First-principles data

- BeHCl (P21/c): HSE06 calculated energy band gap 6.51 eV
- MnSnCl4 (Fdd2): r2SCAN+U+rVV10 net magnetic moment μ 0.00 μB/atom
- Ag₂AlF₆Na (Fm3̄m): r²SCAN E_form -2.63 eV per atom
- AsMg₃Sb (R3̄): r2SCAN+rVV10 E_form -0.57 eV per atom
- BaAu4Ga4 (I4/m), no spin: r²SCAN E_form -0.47 eV per atom
- As₄KNdRu₄ (C2/m): r²SCAN (remark: 4f moments left out) net magnetic moment μ 0.00 μB/atom
- AuKSb (Cmcm): r²SCAN E_form -0.46 eV per atom
- FN₃Na₂ (C2/c): HSE06 calculated minimum direct band gap 5.85 eV
- F₂Rb (I4/mmm): r²SCAN (remark: the magnetic order is undecided) largest local moment 0.48 μB, Js 0.00 T, lowest energy among non-FM spin configurations, referenced to FM 0.0 meV per magnetic atom
- CsNi2As2 (I4/mmm): r2SCAN+rVV10 volumetric mass density 5.96 g/cm³, decomposition energy (negative if stable) 18 meV atom⁻¹, crystal binding energy relative to isolated atoms 3.80 eV per atom, DOS(EF) 0.48 per eV per atom
- CdEuSi (P6₃/mmc): r²SCAN shear modulus of elasticity 34.5 GPa, Young modulus 83 GPa
- SrIr2SnAs (P4/nmm): r²SCAN atomic volume 20.1 Å³ per atom
- BaMnPdAs2 (P4/mmm): r²SCAN volumetric mass density 6.46 g/cm³, decomposition energy (negative if stable) 29 meV atom⁻¹, crystal binding energy relative to isolated atoms 3.91 eV per atom, DOS(EF) 0.32 per eV per atom
- FeO₆Y₃ (Cmc2₁): r²SCAN net magnetic moment μ 0.50 μB/atom
- cubic K₂O₃Sn₂: HSE06 calculated energy band gap 1.85 eV
- Li2WS4 (I-4): LDA net magnetic moment μ 0.00 μB/atom